First-principles data

compound, symmetry, theory, result
Na2PtH4, I4/mmm, r2SCAN shifted to the HSE06 gap, direct absorption onset at α = 1 μm⁻¹ 3.25 eV; theoretical blueshift of the absorption onset from the bandgap 0.03 eV; direct absorption onset at α = 10 μm⁻¹ 3.97 eV; direct absorption coefficient at 589 nm 0.00 per μm; photovoltaic efficiency limit of a 0.5 μm film from direct optical transitions 2.5 %
triclinic C28H32MnN10O8, P-1, r2SCAN+rVV10, opposite-spin valence band edge below the VBM 1.80 eV; E_CBM(opposite spin) − E_CBM 0.01 eV
monoclinic lanthanum iron carbide (La3FeC4), C2/m, r2SCAN, 11 component of the elastic stiffness tensor in Voigt notation 232 GPa; 12 component of the elastic stiffness tensor in Voigt notation 36.6 GPa; 13 component of the elastic stiffness tensor in Voigt notation 77.2 GPa; 22 component of the elastic stiffness tensor in Voigt notation 135 GPa; 23 component of the elastic stiffness tensor in Voigt notation 61.0 GPa; 33 component of the elastic stiffness tensor in Voigt notation 119 GPa
monoclinic La-Pd-Au compound La4Pd2Au5, P2/m, r2SCAN, absorptive part of the interband relative permittivity at 3 eV 11; absorptive part of the interband relative permittivity at 5 eV 7.4